Computed values

We ran r2SCAN+rVV10 on a short-circuited TiN(111)/Al$_{0.67}$Sc$_{0.33}$N(0001)/TiN(111) capacitor with a wurtzite film and Ti-terminated electrodes (8 cation planes thick, ordered alloy with zigzag chains of the rarer cation, rock-salt TiN strained to fit the film, single domain, with Al in place of the metal of the electrode's first plane at its top interface, polarized away from the top interface, planes counted from the interface that the polarization points away from) (remark: not checked against measurements; the electrode is strained by up to 5.6%; an interface reacted) and found that its out-of-plane polar cation-anion offset in cation plane 1 is 1.19 Å, its out-of-plane polar cation-anion offset in cation plane 2 is 0.57 Å, its out-of-plane polar cation-anion offset in cation plane 3 is 0.53 Å, its out-of-plane polar cation-anion offset in cation plane 4 is 0.53 Å, its out-of-plane polar cation-anion offset in cation plane 5 is 0.54 Å and its out-of-plane polar cation-anion offset in cation plane 6 is 0.53 Å.
When an interstitial Ta atom in α-Al$_{2}$O$_{3}$ (R-3c) (total spin moment of 2 μB in the -1 charge state and 1 μB in the -2 charge state, with a metastable structure in the -2 charge state) is calculated with DD-r2SCAN (remark: one charge is never the lowest (negative U); the spin is unsure; such values missed their lab check), the vertical emission energy if radiative (electron capture at charge -1) is 0.70 eV, the vertical photoionization energy (electron release from charge -2) is 3.03 eV, the vertical emission energy if radiative (hole capture at charge -2) is 7.12 eV and the vertical photoionization energy (hole release from charge -1) is 9.45 eV.
We ran HSE on an O vacancy in amorphous Ga-Zn oxide (Ga:Zn = 5:1) (174-atom sample no. 5, Fermi level at the conduction band minimum, against ½O2) (remark: a learned potential made the glass; not checked against measurements; corrected for the glass's own relaxation) and found that its lowest formation energy plus long-range migration barrier (charge +2) is 4.79 eV.
We ran r²SCAN on an O atom (bonded to 2 Ga and 1 Zn; 3.90 Å from the defect) at interstitial H (charge -1; as H on metal; nearest metals Zn at 1.7 Å, In at 1.9 Å, Zn at 2.5 Å, Ga at 2.9 Å and In at 3.2 Å) in amorphous In-Ga-Zn-O (In:Ga:Zn = 5:1:3) (remark: such values missed their lab check; a learned potential made the glass; usually not the lowest form at this charge) and found that its quadrupole coupling C_Q of ¹⁷O is 3.33 MHz and its field-gradient asymmetry η is 0.53.
When MoO2Cl2 adsorbed on Mo(110) precovered with 7.1 CO per nm² (1.12 nm² cell) is calculated with r2SCAN+rVV10//rev-vdW-DF2 (remark: the same calculation in rev-vdW-DF2 missed its lab check on clean surfaces; it may split as it lands), the adsorption energy (negative if bound) is -4.28 eV and the change in adsorption energy from the clean surface (positive if weaker) is 1.29 eV.
When a Hf atom (bonded to 5 O at 1.95 to 2.42 Å and 1 F at 2.17 Å; bonded to the added F; 0.7 Å into the amorphous HfO2 from the interface) at an O vacancy with added F (charge +1; 1.2 Å into the amorphous HfO2 from the interface) in a stack of a-HfO$_{2}$-coated a-SiO$_{2}$ is calculated with PBEsol ΔSCF on HSE06 geometries (remark: atoms' shifts narrowly missed their lab check; one small model of the interface; includes a wider rearrangement of the stack; the frozen core made Hf's shifts 21% too large in test molecules), the core-level Hf 4f binding-energy shift (relative to the same atom without the defect) is 0.49 eV, the initial-state part of the Hf 4f shift (relative to the same atom without the defect) is 0.42 eV and the final-state (screening) part of the Hf 4f shift (relative to the same atom without the defect) is 0.07 eV.
We ran optB86b-vdW on r2SCAN geometries on vacancy-mediated migration of Ge in hexagonal CW (P-6m2) (substituting for C, as a complex with a vacant C site) (remark: the same calculation in r2SCAN missed its lab check) and found that its activation energy of diffusion at a fixed vacancy concentration is 3.34 eV.
We ran HSE on Tc on Al's site in wurtzite AlN (P63mc) (charge +1, spin 1/2, about Cs symmetry, nucleus: Al with 4 N at 1.87 to 1.92 Å, 2.97 Å from the atom with the most spin, mean of 2 alike) and found that its quadrupole coupling eQVzz/h of ²⁷Al is 5.06 MHz, its field-gradient asymmetry η is 0.80, its net spin on the atom (in its Voronoi cell) is 0.002 electrons, its net s spin on the atom (in its PAW sphere) is 0.001 electrons and its net p spin on the atom (in its PAW sphere) is 0.001 electrons.
When gaseous Fe(CO)4(N2)⁺ (cation of: tetracarbonyl(dinitrogen)iron) is calculated with ωB97M-V//ωB97X-D3(BJ), the ground-state spin multiplicity is 2.
We ran r2SCAN+rVV10 on tetragonal (P42/nmc) HfO$_{2}$ doped with La on 6.25% of the cation sites, with compensating vacancies on 1.56% and uncompensated vacancies on 3.12% of the O sites (unstressed, disorder represented by a single Hf$_{30}$La$_{2}$O$_{61}$ quasirandom cell) (remark: this method missed its lab check; the tetragonal cell is distorted, and is tetragonal only on average) and found that its energy relative to the polar Pca21 phase is 26.2 meV per formula unit.
When a defect pair of Mg at the Hf position and N at the O position in monoclinic HfO$_{2}$ (P2$_{1}$/c) (charge 0, spin 1/2, on the O site with 3 Hf at a mean 2.08 Å, about C1 symmetry, nucleus: Hf with 6 O at 2.09 to 2.19 Å and 1 N at 2.21 Å, 2.21 Å from the atom with the most spin) is calculated with HSE (remark: the isotropic part lacks core polarization), the isotropic ¹⁷⁷Hf hyperfine coupling a is -24.4 MHz and the axial ¹⁷⁷Hf hyperfine coupling b (A∥ = a + 2b) is -0.89 MHz.
When a Sc monovacancy in cubic O$_{3}$Sc$_{2}$ (6-fold O-coordinated Sc site, mean distance 2.12 Å, total magnetic moment 0 μB for q = +1 and 1 μB for q = 0) is calculated with r²SCAN (remark: the spin is unsure; may be a broken-symmetry spin state; from an extrapolated curve; such barriers missed their lab check, and real ones can be far lower), the classical capture barrier from the configuration-coordinate curves (hole capture at charge 0) is 0.05 eV and the Marcus capture barrier (hole capture at charge 0) is 0.08 eV.
When an O atom (bonded to 3 In and 1 Ga; 2.98 Å from the defect) at an O vacancy (charge 0; the missing O was bonded to 1 In and 2 Ga; nearest metals In at 1.8 Å, Ga at 1.8 Å, Ga at 2.7 Å, Ga at 3.0 Å and In at 3.6 Å) in amorphous indium-gallium oxide (2:1 In:Ga) is calculated with r²SCAN (remark: such values missed their lab check; a learned potential made the glass; the structure isn't a minimum in HSE06; it may ionize in a larger cell; the sign means little, as η is near 1), the quadrupole coupling C_Q of ¹⁷O is -2.28 MHz and the field-gradient asymmetry η is 0.96.
When Y at the Ir position in orthorhombic IrSi (Pnma) is calculated with optB86b-vdW on r2SCAN geometries (remark: not checked against measurements), the solution energy (against bulk Y and bulk Ir) is 0.76 eV.
We ran r²SCAN on a defect pair of substitutional Sb and substitutional Zn in diamond cubic Si (minimum-energy configuration at every charge state) and found that its lowest principal value of the elastic dipole (positive if it expands the crystal) (charge -1, Fermi level at the valence band top) is 6.9 eV, its middle principal value of the elastic dipole (positive if it expands the crystal) (charge -1, Fermi level at the valence band top) is 7.8 eV and its highest principal value of the elastic dipole (positive if it expands the crystal) (charge -1, Fermi level at the valence band top) is 7.8 eV.
We ran r²SCAN on an O atom (bonded to 3 In and 1 Ga; to 2 In and 1 Ga without the defect; 2.91 Å from the defect) at an O vacancy (charge +2; the missing O was bonded to 4 In; nearest metals In at 2.0 Å, In at 2.2 Å, In at 2.3 Å, In at 2.3 Å and Ga at 3.4 Å) in amorphous In-Ga-Zn-O (In:Ga:Zn = 10:1:1) (remark: not checked against measurements; a learned potential made the glass; without the cell's charged background, about 0.2 eV higher per unit of positive charge; with the core hole its sign may differ) and found that its initial-state O 1s binding-energy shift (relative to its element's mean in the defect-free film) is -0.12 eV and its initial-state O 1s binding-energy shift (relative to the same atom without the defect) is 0.28 eV.